Relaxed structures from a DFT study of P on Al's site in GaAl7N8 (Cm)

They can include metastable forms and reference structures, such as a clean host or a free molecule. Learned potentials proposed many of the starting structures, and made any amorphous part.

A periodic cell (Al27Ga4N32P, charge -2), relaxed in r2SCAN with forces of up to 0.24 eV/Å left:
64
Lattice="-5.0094 -6.2314 -5.3961 5.0094 -6.2314 5.3961 -5.0098 -6.2314 5.3975" pbc="T T T"
Ga -4.988 -6.229 -5.369
Al -5.089 -7.805 -2.659
N -4.434 -9.379 -1.85
Al -7.527 -9.38 -1.838
Al -2.45 -3.12 -1.84
Al -2.525 -9.248 -1.734
P -2.632 -6.776 -1.576
N -6.983 -9.315 -0.058
N -1.931 -12.467 0.005
N -6.907 -12.445 -0.011
N -1.853 -9.386 0.019
Ga -5.04 -9.349 0.004
N -1.825 -6.263 0.006
N -1.888 -3.124 -0.022
Al -2.525 -7.819 0.828
Al -2.481 -4.692 0.849
Al -7.469 -10.875 0.936
N -4.357 -10.94 0.869
Al -2.495 -10.898 0.894
N 0.642 -10.883 0.948
N 0.611 -7.84 0.926
N 0.602 -4.619 0.935
N -4.431 -7.763 0.957
N 0.647 -1.577 0.979
N -6.699 -10.598 2.527
N -1.986 -14.118 2.622
N -1.963 -10.779 2.65
N -6.703 -14.083 2.67
Al -4.841 -13.993 2.696
Al -4.933 -10.869 2.688
Al -0.05 -10.895 2.707
Al -5.035 -7.793 2.732
N -1.9 -7.77 2.677
Al -0.004 -7.798 2.692
N -1.909 -4.705 2.661
Al -0.018 -4.69 2.694
N -4.243 -12.432 3.537
N -4.394 -15.6 3.604
N -0.218 -12.45 3.634
Al -2.228 -12.44 3.603
N 0.638 -9.355 3.551
N -4.377 -9.294 3.648
Al -2.512 -9.299 3.595
N -4.392 -6.221 3.572
Al -2.498 -6.236 3.58
N 0.589 -6.236 3.586
Al 2.496 -6.188 3.603
Ga -4.887 -12.456 5.343
Al -4.981 -15.599 5.404
Al -0.118 -12.48 5.45
Ga 0.006 -9.365 5.381
Al -4.991 -9.328 5.415
N -1.944 -9.328 5.413
Al 0.008 -6.223 5.388
N -2.014 -12.442 5.548
Al -2.519 -14.032 6.342
N 0.622 -10.96 6.313
N 0.63 -7.763 6.265
Al 2.504 -7.811 6.254
Al -2.456 -7.749 6.332
Al -2.528 -10.867 6.359
N -1.913 -13.951 8.133
N -1.914 -10.851 8.142
Al -0.015 -10.894 8.107

A periodic cell (Al27Ga4N32P, charge -1, atomic moments summing to 0.6 μB), relaxed in r2SCAN with forces of up to 0.33 eV/Å left:
64
Lattice="-5.0094 -6.2314 -5.3961 5.0094 -6.2314 5.3961 -5.0098 -6.2314 5.3975" pbc="T T T"
Al -5.117 -7.788 -2.699
P -2.54 -6.23 -2.304
N -4.375 -9.305 -1.843
Al -2.474 -9.299 -1.784
Al -2.474 -3.161 -1.784
N -1.962 -12.462 0.003
Ga -0.012 -12.462 0.014
N -6.978 -9.359 0.021
Ga -5.023 -9.328 0.002
N -1.909 -9.325 -0.004
Al -0.01 -9.34 0.012
N -1.909 -3.135 -0.004
Al -0.01 -3.12 0.012
N -1.88 -6.23 0.101
Al -7.53 -10.952 0.909
N -4.399 -10.933 0.888
Al -2.523 -10.878 0.877
N 0.591 -10.867 0.934
N -4.4 -7.752 0.938
Al -2.493 -7.763 0.904
N 0.598 -7.843 0.941
Al -2.493 -4.697 0.904
N 0.598 -4.617 0.942
N 0.591 -1.594 0.934
N -2.006 -14.125 2.651
N -6.748 -13.992 2.68
Al -4.844 -13.996 2.718
N -6.748 -10.931 2.68
Al -4.844 -10.927 2.718
Al -0.107 -10.903 2.697
N -2.006 -10.798 2.651
Al -5.016 -7.79 2.711
N -1.899 -7.786 2.723
Al -0.003 -7.804 2.706
N -1.899 -4.674 2.723
Al -0.004 -4.657 2.707
N -4.424 -15.599 3.619
Al -2.535 -15.613 3.611
N -4.244 -12.461 3.587
Al -2.235 -12.462 3.638
N -0.197 -12.462 3.642
N 0.634 -9.387 3.554
N -4.424 -9.323 3.619
Al -2.535 -9.31 3.611
N -4.398 -6.23 3.567
Al -2.494 -6.23 3.582
N 0.598 -6.23 3.584
Al 2.497 -6.23 3.594
Ga -4.991 -12.461 5.384
Ga -0.014 -9.364 5.398
N -1.969 -9.332 5.417
N -1.893 -6.23 5.364
Al 0.005 -6.23 5.381
Al -0.087 -12.461 5.453
N -1.993 -12.462 5.568
Al -2.54 -14.038 6.345
Al -2.54 -10.885 6.345
N 0.609 -10.939 6.334
N 0.61 -7.758 6.284
Al 2.487 -7.814 6.273
Al -2.52 -7.74 6.305
N -1.905 -14.048 8.133
N -1.905 -10.875 8.133
Al -0.007 -10.901 8.107

A periodic cell (Al27Ga4N32P, charge -4), relaxed in r2SCAN with forces of up to 0.13 eV/Å left:
64
Lattice="-5.0094 -6.2314 -5.3961 5.0094 -6.2314 5.3961 -5.0098 -6.2314 5.3975" pbc="T T T"
Al -4.902 -7.786 -2.686
P -2.849 -6.826 -2.174
N -4.461 -9.46 -1.823
Al -7.488 -9.336 -1.787
Al -2.552 -9.216 -1.79
Al -2.465 -3.114 -1.817
N -1.945 -12.435 -0.003
Ga -5.051 -9.366 0.009
N -6.981 -9.317 -0.01
N -1.884 -9.321 -0.005
N -1.915 -3.135 -0.009
N -1.742 -6.196 0.429
N 0.531 -1.632 0.813
N -4.358 -10.955 0.874
Al -2.502 -10.863 0.873
N 0.605 -10.874 0.923
N 0.638 -7.862 0.942
N -4.41 -7.763 0.942
Al -2.491 -7.746 0.879
Al -2.489 -4.678 0.936
N 0.637 -4.608 0.937
Al -7.498 -10.928 0.985
N -6.588 -14.285 2.519
N -6.674 -10.515 2.515
N -1.918 -14.09 2.646
N -1.964 -10.788 2.632
Al -4.815 -14.005 2.691
Al -4.942 -10.892 2.689
Al -0.053 -10.877 2.696
Al -5.028 -7.806 2.721
N -1.912 -7.809 2.748
Al -0.027 -7.801 2.686
Al -0.053 -4.714 2.676
N -1.929 -4.65 2.758
N -4.39 -6.218 3.545
N -4.354 -15.595 3.625
N -4.249 -12.441 3.562
Al -2.191 -12.445 3.615
N -4.379 -9.324 3.615
Al -2.523 -9.326 3.614
N 0.63 -9.348 3.557
N 0.574 -6.255 3.581
Al -2.492 -6.229 3.592
Al 2.478 -6.184 3.604
N -0.169 -12.398 3.656
Al -4.993 -15.572 5.393
Ga -4.974 -12.461 5.378
Al -5.029 -9.387 5.365
N -1.958 -9.343 5.395
Ga -0.016 -9.335 5.401
Ga -5.01 -6.232 5.389
N -1.897 -6.225 5.389
Al 0.002 -6.238 5.392
Al -0.063 -12.454 5.455
N -1.977 -12.452 5.558
N 0.608 -10.922 6.343
N 0.694 -7.75 6.257
Al 2.562 -7.797 6.275
Al -2.507 -14.034 6.363
Al -2.512 -10.868 6.361
Al -2.561 -7.732 6.373
Al -0.018 -10.87 8.122
N -1.907 -13.941 8.158
N -1.914 -10.874 8.156

A periodic cell (Al27Ga4N32P, charge -3, atomic moments summing to 0.6 μB), relaxed in r2SCAN with forces of up to 0.39 eV/Å left:
64
Lattice="-5.0094 -6.2314 -5.3961 5.0094 -6.2314 5.3961 -5.0098 -6.2314 5.3975" pbc="T T T"
Ga -4.998 -6.236 -5.376
Al -4.969 -7.786 -2.641
P -2.813 -6.876 -2.124
Al -7.497 -9.36 -1.796
N -4.451 -9.437 -1.825
Al -2.54 -9.266 -1.772
Al -2.457 -3.115 -1.811
N -1.936 -12.448 0.007
Ga -5.05 -9.362 0.017
N -6.985 -9.33 -0.011
N -1.881 -9.336 0.002
N -1.9 -3.123 0
Al -0.003 -3.135 0
N -1.838 -6.208 0.212
N -4.361 -10.949 0.883
Al -2.502 -10.875 0.881
N 0.615 -10.877 0.94
N -4.416 -7.765 0.947
Al -2.506 -7.762 0.866
N 0.612 -7.847 0.938
Al -2.496 -4.68 0.907
N 0.613 -4.627 0.939
N 0.59 -1.618 0.901
Al -7.492 -10.922 0.985
N -6.625 -14.267 2.539
N -1.965 -10.792 2.64
N -6.695 -10.575 2.553
N -1.932 -14.096 2.657
Al -4.819 -14.013 2.691
Al -4.939 -10.889 2.7
Al -0.056 -10.878 2.705
Al -5.029 -7.802 2.727
N -1.903 -7.788 2.719
Al -0.012 -7.803 2.698
N -1.917 -4.678 2.721
Al -0.036 -4.709 2.691
N -4.366 -15.602 3.623
N -4.256 -12.447 3.556
Al -2.212 -12.443 3.623
N 0.636 -9.351 3.56
N -4.38 -9.312 3.635
Al -2.52 -9.318 3.598
N 0.583 -6.251 3.591
N -4.39 -6.227 3.568
Al -2.494 -6.23 3.593
Al 2.487 -6.2 3.61
N -0.159 -12.4 3.672
Al -4.991 -15.582 5.4
Ga -4.987 -12.462 5.359
N -1.95 -9.354 5.388
Ga -0.003 -9.35 5.397
N -1.891 -6.226 5.391
Al 0.012 -6.234 5.397
Al -0.085 -12.457 5.475
N -1.991 -12.458 5.555
N 0.605 -10.929 6.349
Al -2.505 -7.763 6.312
N 0.677 -7.758 6.264
Al 2.546 -7.799 6.283
Al -2.523 -14.038 6.356
Al -2.525 -10.882 6.357
N -1.909 -13.956 8.147
N -1.915 -10.884 8.149
Al -0.017 -10.886 8.128

A periodic cell (Al27Ga4N32P, charge -1, atomic moments summing to 0.5 μB), relaxed in r2SCAN with forces of up to 0.33 eV/Å left:
64
Lattice="-5.0094 -6.2314 -5.3961 5.0094 -6.2314 5.3961 -5.0098 -6.2314 5.3975" pbc="T T T"
Ga -5.009 -6.241 -5.38
Al -5.01 -7.739 -2.721
N -4.378 -9.302 -1.861
Al -2.483 -9.334 -1.795
N -4.224 -6.235 -1.799
Al -2.326 -6.198 -1.797
Al -2.403 -3.104 -1.798
N -1.958 -12.442 -0.009
N -1.878 -9.36 0.021
N -6.971 -9.318 -0.002
Ga -5.031 -9.304 -0.039
Al -4.963 -6.194 -0.008
N -1.944 -6.225 0.048
Ga -0.005 -6.238 0.049
N -1.892 -3.099 0.05
Al -0.008 -3.09 0.031
Al 0.038 -9.356 0.054
N -4.501 -10.917 0.788
Al -2.61 -10.898 0.884
Al -2.486 -7.798 0.927
N 0.629 -7.824 0.947
N -4.381 -7.735 0.911
Al -2.498 -4.652 0.922
N 0.632 -4.63 0.924
N 0.639 -1.582 0.929
Al -7.356 -10.898 0.957
N 0.747 -10.903 0.986
P -0.029 -11.296 2.543
Al -5.009 -14.051 2.718
N -6.887 -14.033 2.699
N -1.909 -14.008 2.719
N -6.751 -10.882 2.726
Al -4.728 -10.875 2.708
N -2.699 -10.853 2.699
N -1.885 -7.788 2.718
Al 0.031 -7.814 2.727
Al -5.019 -7.731 2.701
N -1.888 -4.652 2.716
Al 0.013 -4.647 2.704
N -4.414 -15.605 3.633
Al -2.514 -15.568 3.604
N -4.475 -12.554 3.633
Al -2.576 -12.447 3.584
Al -2.601 -9.298 3.615
N 0.756 -9.25 3.611
N -4.373 -6.192 3.567
Al -2.479 -6.219 3.603
N 0.592 -6.21 3.576
Al 2.488 -6.221 3.582
N -4.505 -9.205 3.667
Ga 0.028 -9.337 5.348
N -1.869 -12.441 5.363
N -1.936 -9.335 5.384
N -1.902 -6.244 5.398
Al -0.009 -6.246 5.369
Al -2.492 -13.991 6.297
Al -2.483 -10.889 6.282
N 0.619 -10.915 6.33
Al -2.486 -7.789 6.308
Al 2.5 -7.771 6.311
N 0.613 -7.743 6.34
N -1.883 -13.968 8.073
N -1.9 -10.893 8.091
Al -0.002 -10.895 8.104
